## wet-etch step in which HF cleaves the Si-O bond of Si(CH2OH)(OH)2-OSiH3, a cluster representing a low-κ film or a silane monolayer, in aqueous solution, 3 further explicit waters, etchant at 1 mol/L, associative path
r²SCAN-D4/SMD//B3LYP-D4 results
remark: this method missed its lab check
Gibbs energy of the product complex relative to the separated reactants (25 °C): 6.4 kJ/mol

## the aqueous cleavage of the Ge-O bond of Ge(OH)3-OGe(OH)3 (a cluster model of GeO2) by H3PO4, 2 further explicit waters, etchant at 1 mol/L, associative path
LC-ωPBE-D3(BJ)/SMD//B3LYP-D4 results
remark: this method missed its lab check
Gibbs energy of the product complex relative to the separated reactants (25 °C): 7.6 kJ/mol

## the aqueous cleavage of the B-N bond of B(NH2)(OH)-NHB(NH2)2 (a cluster model of boron nitride) by H3PO4, 3 further explicit waters, etchant at 1 mol/L, associative path
PBE0-D3(BJ)/SMD//B3LYP-D4 results
remark: this method missed its lab check
Gibbs energy of the product complex relative to the separated reactants (25 °C): -61.7 kJ/mol

## gallium silicate model compound SiF3-OGa(OH)2(H2O) undergoing neutral Si–O hydrolysis in aqueous medium, 3 further explicit waters, in pure water, associative path
PBE0-D3(BJ)/SMD//B3LYP-D4 results
remark: this method missed its lab check; includes the metal's uptake of water; the metal may hold too few waters; forms with a further bridge, which can be much lower, were left out
Gibbs energy of the product complex relative to the separated reactants (25 °C): 2.0 kJ/mol

## hydrolytic Si–N scission mediated by aqueous NH3 in a Si(NH2)2F-N(SiH3)2 cluster representing silicon nitride, 3 further explicit waters, etchant at 1 mol/L, associative path
r²SCAN-D4/SMD//B3LYP-D4 results
remark: this method missed its lab check
Gibbs energy of the product complex relative to the separated reactants (25 °C): -49.3 kJ/mol

## the aqueous cleavage of the Al-N bond of Al(NH2)2(NH3)-NHAl(NH2)2(NH3) (a cluster model of AlN) by F⁻, 3 further explicit waters, etchant at 1 mol/L, a path on which the metal first binds the new group
r²SCAN-D4/SMD//B3LYP-D4 results
remark: this method missed its lab check; includes the metal's uptake of water; the metal may hold too few waters; forms with a further bridge, which can be much lower, were left out
Gibbs energy of the product complex relative to the separated reactants (25 °C): -138.6 kJ/mol

## the aqueous cleavage of the Si-O bond of Si(OH)3-OAl(OH)2(H2O) (a cluster model of a silicate of Al) by water, 3 further explicit waters, in pure water, associative path
PBE0-D3(BJ)/SMD//B3LYP-D4 results
remark: this method missed its lab check; includes the metal's uptake of water; the metal may hold too few waters; forms with a further bridge, which can be much lower, were left out
Gibbs energy of the product complex relative to the separated reactants (25 °C): -10.4 kJ/mol

## the aqueous cleavage of the Si-O bond of Si(OH)F2-OSiH3 (a cluster model of SiO2) by H3PO4, no further explicit waters, etchant at 1 mol/L, associative path
LC-ωPBE-D3(BJ)/SMD//B3LYP-D4 results
remark: this method missed its lab check
Gibbs energy of the product complex relative to the separated reactants (25 °C): 36.6 kJ/mol

## H3O⁺-mediated Al–O bond hydrolysis in Al(OH)2(H2O)–OAl(OH)2(H2O) (Al2O3 cluster model) in aqueous solution, 3 further explicit waters, etchant at 1 mol/L, hydrolysis
ωB97M-V/SMD//B3LYP-D4 results
remark: this method missed its lab check; includes the metal's uptake of water; the metal may hold too few waters; forms with a further bridge, which can be much lower, were left out
Gibbs energy of the product complex relative to the separated reactants (25 °C): -29.7 kJ/mol

## Ge–Ge bond rupture on OH⁻ attack in aqueous medium (germanium represented by the cluster Ge(GeH3)(OH)2–GeH3), 6 further explicit waters, etchant at 1 mol/L, associative path
ωB97M-V/C-PCM//B3LYP-D4 results
remark: this method missed its lab check
Gibbs energy of the product complex relative to the separated reactants (25 °C): -16.4 kJ/mol

## Ge-Ge bond cleavage by F⁻ in the germanium cluster model Ge(GeH3)(OH)F-GeH3 in water, 3 further explicit waters, etchant at 1 mol/L, associative path
ωB97M-V/C-PCM//B3LYP-D4 results
remark: this method missed its lab check
Gibbs energy of the product complex relative to the separated reactants (25 °C): -11.0 kJ/mol

## cleavage of the In–O bond of [In(OH)3-OSi(OH)3]⁻ (a cluster model for indium silicate) by OH⁻ in water, 3 further explicit waters, etchant at 1 mol/L, hydrolysis
r²SCAN-D4/SMD//B3LYP-D4 results
remark: this method missed its lab check; continuum solvation is poor at so high a charge; includes the metal's uptake of water; the metal may hold too few waters; forms with a further bridge, which can be much lower, were left out
Gibbs energy of the product complex relative to the separated reactants (25 °C): -11.2 kJ/mol

## neutral aqueous hydrolysis of InCl2(H2O)–PH2 (a cluster mimicking InP) at the In–P bond, 3 further explicit waters, in pure water, hydrolysis
r²SCAN-D4/SMD//B3LYP-D4 results
remark: this method missed its lab check; includes the metal's uptake of water; the metal may hold too few waters
Gibbs energy of the product complex relative to the separated reactants (25 °C): 23.4 kJ/mol

## the aqueous cleavage of the Al-O bond of Al(OH)2(H2O)-OAl(OH)2(H2O) (a cluster model of Al2O3) by oxalic acid, 3 further explicit waters, etchant at 1 mol/L, a path on which the metal first binds the new group
ωB97M-V/C-PCM//B3LYP-D4 results
remark: this method missed its lab check; includes the metal's uptake of water; the metal may hold too few waters; forms with a further bridge, which can be much lower, were left out
Gibbs energy of the product complex relative to the separated reactants (25 °C): -99.2 kJ/mol

## Si–O bond scission by H3PO4(aq) in the SiF3-OB(OH)2 cluster model of borosilicate glass, 3 further explicit waters, etchant at 1 mol/L, associative path
ωB97M-V/SMD//B3LYP-D4 results
remark: this method missed its lab check
Gibbs energy of the product complex relative to the separated reactants (25 °C): 7.2 kJ/mol

## wet-etch step in which H3PO4(aq) and H3O⁺(aq) together cleave the B-O bond of BF2-OSi(OH)3 (model cluster for borosilicate glass), 3 further explicit waters, etchant at 1 mol/L, its parts already together, associative path
ωB97M-V/C-PCM//B3LYP-D4 results
remark: this method missed its lab check
Gibbs energy of the product complex relative to the separated reactants (25 °C): 6.7 kJ/mol